r2SCAN meta-GGA run on NbRhAl5 in P4/mmm finished: elastic constant C33 = 257.6 GPa, elastic constant C44 = 81.65 GPa, Poisson's ratio (Hill average) = 0.268, longitudinal speed of sound in a polycrystal = 6.965 km/s, transverse speed of sound in a polycrystal = 3.920 km/s, elastic Debye temperature = 514.8 K
r2SCAN meta-GGA run on A-type Y2O3 in P-3m1, No. 164 finished: elastic constant C33 = 183.3 GPa, elastic constant C44 = 88.05 GPa, Poisson's ratio (Hill average) = 0.347, longitudinal speed of sound in a polycrystal = 6.308 km/s, transverse speed of sound in a polycrystal = 3.055 km/s, elastic Debye temperature = 429.0 K; vs experiment: Y2O3 (Ia-3): Poisson's ratio 0.295 (293 K); Y2O3 (cubic, Ia-3): longitudinal speed of sound 6.66 km/s (polycrystal, 298 K, resonance), transverse speed of sound 3.609 km/s (polycrystal, 298 K, resonance), Debye temperature 465 K (single crystal)
r2SCAN meta-GGA run on BiYRbH in R3m, No. 160, at the lattice parameters of RbInBiH finished: elastic constant C33 = 42.32 GPa, elastic constant C44 = 12.15 GPa, Poisson's ratio (Hill average) = 0.378, longitudinal speed of sound in a polycrystal = 2.800 km/s, transverse speed of sound in a polycrystal = 1.241 km/s, elastic Debye temperature = 130.8 K
DFT (PBEsol) run on Zn2CdS3 in P3m1, No. 156 finished: elastic constant C33 = 132.0 GPa, elastic constant C44 = 21.96 GPa, Poisson's ratio (Hill average) = 0.334, longitudinal speed of sound in a polycrystal = 4.868 km/s, transverse speed of sound in a polycrystal = 2.429 km/s, elastic Debye temperature = 294.0 K